## amorphous SiO2 with 4.1 F per nm², ligand transfer F* + In(CH3)3 → CH3* + InF(CH3)2, which hands CH3 to a top Si atom (originally bonded to 3 O and 1 F), 1.45 nm² cell
ωB97M-V//r²SCAN+rVV10 results
remark: not checked against measurements; one patch of a glass that a learned potential made; the surface is metastable, as it has a lower form
adsorption energy of the unreacted molecule (negative = exothermic): -0.71 eV
energy of the separated products relative to the separated reactants: 0.14 eV
energy of the adsorbed products relative to the separated reactants, before desorption: -0.64 eV
ΔE_des of the gaseous product: 0.77 eV